According to PBEsol, CsRbK4Cl6 (space group C2/m) has a calculated minimum direct energy gap of 4.960 eV.
According to HSE06+D3(BJ), Mo₄S₆TeSe (space group P1) has a calculated minimum direct energy gap of 1.930 eV.
According to MVS, ZnIn2GeO6 (space group R3) (-0.8% uniaxial strain along [0001]) has a calculated minimum direct energy gap of 2.807 eV.
At the rev-vdW-DF2 level, CO₂ phase III (under 6 GPa pressure) shows a calculated minimum direct energy gap of 7.072 eV.
According to SCAN, ordered Si₀.₂₅Ge₀.₇₅ (space group P3m1) has a calculated minimum direct energy gap of 0.272 eV.
According to GW (G0W0@r²SCAN), PF₃ (space group Ama2) (ε_biax = -0.75% in the (100) plane) has a calculated minimum direct energy gap of 10.55 eV.
According to rSCAN, ordered Ba₀.₅Sr₀.₅O (space group P6̄m2) (under uniaxial strain of -1% in the [112̄0] direction) has a calculated minimum direct energy gap of 3.325 eV.
According to optB88-vdW, In₃Ga₃NP₄As (space group P1) has a calculated minimum direct energy gap of 0.233 eV.